Computed values

r2SCAN with semicore states gives an O atom (bonded to 3 In at 2.04 to 2.11 Å) in amorphous In-Ga mixed oxide with a molar In-to-Ga ratio of 1:1 (defect-free, melt-quenched sample 5) (remark: such values missed their lab check; a learned potential made the glass) a C_Q (e²qQ/h) of ¹⁷O of 4.01 MHz.
r2SCAN gives an O atom (bonded to 1 In and 3 Zn; 3.00 Å from the defect) at an O vacancy holding two H (charge 0; as two H on metals; the missing O was bonded to 2 In and 2 Zn; nearest metals In at 2.0 Å, Zn at 2.1 Å, Zn at 2.2 Å, In at 2.9 Å and Ga at 3.1 Å) in amorphous indium gallium zinc oxide with an atomic ratio of In:Ga:Zn = 1:1:4 (remark: such values missed their lab check; a learned potential made the glass) a C_Q (e²qQ/h) of ¹⁷O of 1.96 MHz and a η (EFG) of 0.77.
HSE06 gives Pd_i in ordered Hf0.5Zr0.5O2 (No. 2) (chemically ordered alloy) (remark: a lower state may be missing; a charge may not be stable; this method missed its lab check on levels) a ZPL for capture of a valence-band hole (initial charge state +1) of 3.02 eV, a Franck–Condon shift for hole capture at charge +1 of 1.35 eV, a peak photon energy emitted if hole capture by the +1 charge state is radiative of 1.68 eV and an emission FWHM at room temperature for hole capture in charge state +1 of 0.74 eV.
r2SCAN-D4//ωB97X-D3(BJ) gives the reactant complex of the gas-phase ligand exchange TaH3Cp2 + Al(CH3)3 → TaH2(CH3)Cp2 + AlH(CH3)2 (singlet) (remark: not checked against measurements) an enthalpy change from the free reactants at 298 K of -69.8 kJ mol⁻¹.
r2SCAN predicts that a freestanding 1.13-nm-thick (10-11)-oriented thin film of TaSi2 (No. 180) (29 atomic layers, symmetric Si termination, as-cut d_12 = 0.67 Å to the subsurface Si layer, T = 300 K, I ∥ [1-210]) (remark: not checked against measurements) has a ballistic conductance divided by width (G_b/W) of 3.75 G₀/nm, an area-normalized ballistic conductance of 0.258 ×10¹⁵ S/m², a bulk-normalized ballistic conductance per area of 0.691 and a σ/σ_bulk (same constant τ) of 0.345.
RPBE + transition-state theory with a kT/h prefactor predicts that a regular Si-N bond in the near-interface region between nitrided SiO2 and the polar faces of 4H-SiC (1.6 Å into the amorphous SiO2 from interface 1, the Si face, (0001), of 4H-SiC against nitrided SiO2, total charge 0, reaction: Si-N + H2 → Si-H + H-N) (remark: one path at one site in one model; may include a change elsewhere in the stack; not checked against measurements) has a log₁₀ of the forward reaction rate (s⁻¹) including zero-point energy at 125 °C of -18.4, a log₁₀ of the forward reaction rate (s⁻¹) including zero-point energy at 400 °C of -5.4, a base-10 logarithm of the reverse rate constant (s⁻¹) including zero-point energy at 125 °C of -1.3 and a base-10 logarithm of the reverse rate constant (s⁻¹) including zero-point energy at 400 °C of 4.8.
r2SCAN-D4/SMD//B3LYP-D4 predicts that aqueous Hf-O scission with H2PO4⁻ as the etching species (Hf(OH)3-OHf(OH)3 cluster for HfO2) (3 added explicit waters, c(etchant) = 1 mol/L, via initial addition of the new group to the metal) (remark: this method missed its lab check; the change with temperature is unreliable; the metal has fewer neighbors than in many solids, so may react far more easily than its film; the metal may hold too few waters; ωB97M-V's barriers on metals are below measured ones; forms with a further bridge, which can be much lower, were left out) has a log₁₀(k_TST/s⁻¹) per bond (80 °C, [etchant] = 1 M) of 7.2 and a log₁₀(k_TST/s⁻¹) per bond (160 °C, [etchant] = 1 M) of 8.4.
RPBE//rev-vdW-DF2 predicts that the reaction CH2N* → HCN* + H* on Si-terminated Mo3Si(110) precovered with 17.7 Si per nm² (1.35 nm² cell) (remark: the surface itself rearranges; the search may have missed a lower arrangement of the layer) has a TS energy shift, covered minus clean surface, gas-referenced of 0.08 eV.
PBEsol on HSE06 geometries gives Ag_Si in 3C-SiC (No. 216) (3C polytype, charge -1, spin 1, about C3v symmetry, nucleus: C with 3 Si at 1.82 to 1.84 Å and 1 Ag at 2.15 Å, with the most spin, mean of 3 alike) an isotropic HFCC for ¹³C of 13.2 MHz, a dipolar ¹³C hyperfine coupling constant T (A∥ = a_iso + 2T) of 14.0 MHz and a net spin within the atom's Voronoi cell of 0.318 electrons.
PBEsol on r2SCAN geometries gives a recoiling Ga atom in InGaAs2 (CuAu-ordered zinc blende structure, bonded to 4 As, 144-atom cell at 0 K, kicked about 3° off [111], 5° from pointing at a bonded neighbour, on a line that passes 0.2 Å from the As atom 2.5 Å ahead, one trajectory after a recoil of 13.1 eV) (remark: not checked against measurements) a stored energy E_stored of the displacement damage after structural relaxation of 3.06 eV.
HSE06 ΔSCF on r2SCAN geometries predicts that an O atom (neighbours In at 2.05 Å (which has 6 O), In at 2.05 Å (6 O), In at 2.11 Å (6 O)) in amorphous indium gallium zinc oxide with an atomic ratio of In:Ga:Zn = 3:1:1 (defect-free, melt-quenched sample 7) (remark: not checked against measurements; a learned potential made the glass) has a ΔE_B(O 1s) with respect to the pristine-film O average of -0.21 eV.
LDA predicts that a ZrSSe (S-Zr-Se from the bottom) on HfSe2 bilayer sliding from AbC AbC to AbC BcA stacking (stacking sequence read from the bottom up, capital letters denote anions, lattice-matched by strain) (remark: not checked against measurements; rough, as the gap is nearly or fully closed; the LDA lacks long-range dispersion) has an interlayer binding energy per unit area in AbC AbC stacking of 13.24 meV/Å^2.